- wurtzite-structure (B4) CoO(0001) with 5.7 bridging OH per nm², standing in for the native oxide of cobalt, reaction [C4H9S]* + HfCl4 → Cl* + [C4H9S]HfCl3 at a full inhibitor layer of butanethiol (bound by BuSH + OH* → C4H9S* + H2O; 5.7 per nm²), less one molecule per cell,, 1.40 nm² periodic slab, gas held at 10 Pa: transition-state theory on optB88-vdW//r2SCAN+rVV10 (remark: not checked against measurements; from a constrained structure, not a true saddle; the constraint may raise the top; the products lie above the transition state; this method nearly closes the oxide's gap; with estimated vibrations) log10 of the rate constant of the reaction from the adsorbed state in s⁻¹ (250 °C) -0.5
- W(110) (clean surface), reaction [C5H7O2]* + Mo(C6H6)2 → [C5H7O2]Mo(C6H6)* + C6H6 at a full inhibitor layer of acetylacetone (enol) (bound by Hacac → C5H7O2* + ½ H2; 2.7 per nm²), 1.48 nm² supercell: rev-vdW-DF2//r2SCAN+rVV10 (remark: not checked against measurements; from a constrained structure, not a true saddle) activation barrier (from the adsorbed state) 2.26 eV
- CH adsorbed on Si-terminated NiSi2(111): RPBE//rev-vdW-DF2 (remark: the same calculation in rev-vdW-DF2 missed its lab check) formation energy (against CH4(g) and H2(g)) 2.16 eV
- wurtzite GaN:Ge with 18.8% cation-site substitution and 6.25% of cation sites vacant for charge compensation, relaxed lattice parameters and positions (zero stress), one Ga36Ge9N48 SQS, no configurational averaging: LDA (remark: not checked against measurements) static permittivity perpendicular to c (at fixed strain) 9.98, static permittivity along c (at fixed strain) 11.07
- Sn2 Y1 Zn1 (No. 129), crystal structure from r2SCAN: HSE06 ballistic conductance per area (across the (001) plane) 0.356 ×10¹⁵ S/m², ballistic conductance per area (across the (100) plane) 0.562 ×10¹⁵ S/m², ballistic conductance per area (across the (110) plane) 0.512 ×10¹⁵ S/m², ballistic conductance per area (across the (101) plane) 0.537 ×10¹⁵ S/m², ballistic conductance per area (across the (111) plane) 0.503 ×10¹⁵ S/m²
- reactant complex of the gas-phase ligand exchange MoCp(CO)2(NO) + AlH3 → MoH(CO)2(NO) + AlH2Cp, singlet spin state: ωB97X-D3(BJ) entropy at 298 K and 1 bar relative to the separated reactants -147.2 J/(mol K), O-Al distance (additional bond between the two reactants) 2.01 Å, O-Al Mayer bond order (additional bond between the two reactants) 0.43, total Hirshfeld charge on the first reactant's atoms 0.29 e
- self-trapped holes (a peroxide at charge +2) in amorphous In-Ga-Zn oxide (In:Ga:Zn = 4:1:1), on atoms within a few Å of an O site at the top of the valence band, originally bonded to In at 2.05 Å, In at 2.11 Å, In at 2.15 Å, Fermi level at the conduction band minimum, against the perfect film: HSE06 (relaxed in HSE06) (remark: a learned potential made the glass; not checked against measurements, and a related check on crystals missed; one site in one model) formation energy (charge +2) 2.70 eV, formation energy (charge +1) 1.44 eV
- gallium zinc oxide (amorphous, 1 Ga per 1 Zn), hydroxyl's O at interstitial H (charge +1): r2SCAN ΔSCF (remark: a learned potential made the glass; some sites include a lasting rearrangement of the glass) scatter (1σ) of the core-level O 1s binding-energy shift (over 7 sites) 0.41 eV
- gas-phase Nb(SH)⁺ production via e⁻ + Nb(SH)2 → Nb(SH)⁺ + SH + 2e⁻: CCSD(T)//ωB97X-D3(BJ) (remark: not checked against measurements) thermochemical threshold energy at 0 K 10.81 eV
- loss of one H atom from adsorbed CH3CH2CH2CH to the surface, forming CH3CH2CH2C* and H*, on Si-terminated WSi2(112) in the tetragonal phase: r2SCAN+rVV10//rev-vdW-DF2 (remark: not checked against measurements) reaction energy (each species adsorbed separately) -0.41 eV
- amorphous InGaZnO4 (cooled at 270 K/ps), Ga atom (bonded to 4 O; 3.50 Å from the defect) at an O vacancy (charge 0; the missing O was bonded to 2 In and 1 Ga; nearest metals In at 1.7 Å, In at 1.8 Å, Ga at 2.4 Å, Ga at 3.5 Å and In at 3.7 Å): LAK on r2SCAN geometries (remark: such values missed their lab check; a learned potential made the glass; includes a lasting rearrangement of the glass) quadrupole coupling C_Q of ⁷¹Ga 23.4 MHz
- NiAl (nickel monoaluminide) (No. 221), unsupported (110) film with a thickness of 1.82 nm, made, 9-atomic-layer slab, ordered H adsorption on the top side at a coverage of 8.6 × 10¹⁴ atoms/cm², conduction along [1-10] at 300 K: RPBE on rescaled r2SCAN geometries (remark: not checked against measurements) ballistic conductance per width 16.7 G₀/nm, ballistic conductance per cross-sectional area 0.696 ×10¹⁵ S/m², ratio to the bulk's ballistic conductance per area 0.698, ratio to the bulk's conductivity (at the same constant relaxation time) 0.562, ratio to the clean film's ballistic conductance (along the same crystal direction) 0.781
- methylated amorphous SiO2 (a model of SiOCH), with 2.8 Si-CH3 and 1.4 OH per nm², carrying the product of O-H* + Ru(PhEt)(Et-chd) → O-Ru(PhEt)(Et-chd·H)*, reaction Ru(PhEt)(Et-chd·H)* + H2 → RuH(PhEt)(Et-chd·H)* + H* (with that H on an atom that held the fragment), 1.45 nm² periodic slab, gas held at 10 Pa: transition-state theory on rev-vdW-DF2//r2SCAN+rVV10 (remark: not checked against measurements; a by-product's leaving isn't counted; a lower path may exist; a product has no bond to the surface, and might desorb; one patch of a glass that a learned potential made; other bonds change too; the product can fall back, so it assumes a further step that takes 1 s; the slab may have a lower form) log10 of the net rate per site in s⁻¹, ignoring competing reactions (150 °C) -10.8, log10 of the net rate per site in s⁻¹, ignoring competing reactions (250 °C) -8.2, log10 of the net rate per site in s⁻¹, ignoring competing reactions (350 °C) -6.8, log10 of the net rate per site in s⁻¹, ignoring competing reactions (450 °C) -7.2
- (Gd, Ta) co-doped monoclinic HfO2 (P21/c) with 3.12% Gd and 3.12% Ta on the cation sites, relaxed lattice parameters and positions (zero stress), one Hf30GdTaO64 SQS, no configurational averaging: LDA (remark: not checked against measurements) energy relative to the polar Pca21 phase -45.1 meV per formula unit
- OH-terminated amorphous Al2O3 (7.2 OH nm⁻²), reaction OH* + Hacac → acac* + H2O (Hacac = acetylacetone (enol)), 1.11 nm² periodic slab, gas held at 10 Pa: transition-state theory on rev-vdW-DF2//r2SCAN+rVV10 (remark: not checked against measurements; one patch of a glass that a learned potential made; other bonds change too; the slab has a lower form) Arrhenius activation energy of desorption of the gaseous product (250 °C) 0.66 eV, log10 of the rate constant of desorption of the gaseous product in s⁻¹ (250 °C) 10.2
- fluorinated hexagonal La2O3(0001), with 15.0 F per nm², surface F atom (bonded to 4 La; 2.3 Å below the surface's top heavy atom; one of 4 alike): HSE06 ΔSCF on r2SCAN+rVV10 geometries (remark: its lab check passed, but had no case like this; one of several forms of this termination; the surface is metastable, as it has a lower form; a little less sure, as it converged slowly) core-level F 1s binding energy (from the vacuum level, calibrated to one measured line) 690.48 eV
- loss of iodine from Al(CH3CH(CH2)CH3)3I* to form Al(CH3CH(CH2)CH3)3* and I* on aluminum-terminated Al3Ta(110): RPBE//rev-vdW-DF2 (remark: only an estimate, as no saddle converged; the top lies below the separated reactants or products) activation barrier from the adsorbed reactant 0.18 eV
- bare Ru(0001) slab, Hf atom (in C13H17HfO; bonded to O and 10 C, and to 2 Ru of the surface) of reacted Hf(MeCp)2Me(OMe) (split into C13H17HfO (on Ru) and CH3 (on Ru)), at a coverage of 0.63/nm²: PBEsol ΔSCF on r2SCAN+rVV10 geometries (remark: its lab check passed, but had no case like this; its calibration, in a metal, may not carry over; other products may be lower; less sure for a transition metal in a compound) core-level Hf 4f7/2 binding energy (from the Fermi level, calibrated to one measured line) 15.57 eV
- clean Si0.5Ge0.5(001)-2×1, strained to the lattice of Si (−2.0%), reaction PH3(g) → PH2* + H* (dissociative adsorption) at the two atoms of one dimer (bare Si and bare Si), 2.36 nm² cell: transition-state theory on rev-vdW-DF2//r2SCAN+rVV10 (remark: r2SCAN+rVV10 missed its lab check on barriers; one random arrangement of the alloy) log10 of the rate constant of crossing the barrier in s⁻¹ (from the adsorbed state, 800 °C) 8.8, log10 of the rate constant of crossing the barrier in s⁻¹ (from the adsorbed state, 1000 °C) 9.4
- wurtzite GaN with Lu on 8.33% of the cation sites, (0001) film at -1% biaxial strain, one quasi-random Ga44Lu4N48 cell: LDA (remark: not checked against measurements) static permittivity perpendicular to c (at fixed strain) 9.78, static permittivity along c (at fixed strain) 11.05
- Mo monovacancy in a freestanding 2H-phase MoTe2 monolayer: dielectric-dependent range-separated hybrid r2SCAN (remark: the defect holds the carrier little better than the perfect sheet does; a charge is only barely stable; such values missed their lab check) transition level above valence band (-1/-2) 1.78 eV, transition level below conduction band (-1/-2) 0.12 eV, transition level relative to the vacuum level (-1/-2) -3.61 eV
- single bismuth adatom on suspended monolayer PtS2 (1T polytype) without defects, at the site where it adsorbs: r2SCAN+rVV10 Bader charge of Bi 0.85 e, Hirshfeld moment of Bi 0.54 μB, net spin moment 1 μB, shortest Bi-S distance 2.50 Å, shortest Bi-Pt distance 2.71 Å
- Ca-doped polar orthorhombic HfO2 (Pca2₁) with Ca on 3.12% of cation sites and charge-compensating vacancies on 1.56% of O sites, epitaxially strained to the (001) plane of the polar phase at +2% biaxial strain, in its own lowest-energy orientation, single Hf31CaO63 SQS: r2SCAN+rVV10 (remark: not checked against measurements) theoretical band gap (counting any defect levels) 4.1 eV
- gas-phase reaction Ni(CO)3(NH3) → Ni(CO)3 + NH3: a collision-limit estimate on ωB97M(2)//PBE0-D3(BJ) (remark: not checked against measurements) log10 of an upper bound on the high-pressure rate constant in s⁻¹ (200 °C) 5.9, log10 of an upper bound on the high-pressure rate constant in s⁻¹ (300 °C) 7.8, log10 of an upper bound on the high-pressure rate constant in s⁻¹ (400 °C) 9.2